First-principles data

CrW₄V₃ in P4/mmm, tetragonal
functional: DFT (r2SCAN)
ε′(633 nm): 1.8
optical dielectric constant (imaginary part, 633 nm): 26

ZnAu₁₂Pd₃ in P4/mmm, tetragonal
functional: DFT (r2SCAN)
ε′(633 nm): -8.2
optical dielectric constant (imaginary part, 633 nm): 11

Au₃Pd₃Y in R3̄, rhombohedral
functional: DFT (r2SCAN)
ε′(633 nm): -3.1
optical dielectric constant (imaginary part, 633 nm): 18

AuSnS2 in R-3m
functional: r2SCAN+rVV10
ε′(633 nm): 11
optical dielectric constant (imaginary part, 633 nm): 4.6